Calculated properties

- Mo3TiC2Sn2 (space group P3m1): hybrid DFT (HSE06) mean density of states in a window of roughly ±0.2 eV centred on E_F 0.401 states/eV per atom
- NbSi2C3 (space group I-4m2): DFT (r2SCAN) mean density of states in a window of roughly ±0.2 eV centred on E_F 0.483 states/eV per atom, free-carrier plasma energy averaged over all directions 3.261 eV, in-plane Drude plasma frequency 3.703 eV, Drude ħω_p (c-axis component) 2.117 eV, bulk resistivity × MFP, directional mean 15.64 10⁻¹⁶ Ω m², in-plane ρλ product 12.37 10⁻¹⁶ Ω m²
- PdRuNb (space group P63/mmc): DFT (PBEsol) mean density of states in a window of roughly ±0.2 eV centred on E_F 0.705 states/eV per atom, Voigt–Reuss–Hill shear modulus 87.94 GPa, VRH Young's modulus 236.3 GPa, C11 396.3 GPa, C12 245.1 GPa, C13 131.3 GPa
- TiSc2Mg (space group P4/mmm): DFT-LDA mean density of states in a window of roughly ±0.2 eV centred on E_F 1.115 states/eV per atom, average Fermi velocity 1.842 10⁵ m/s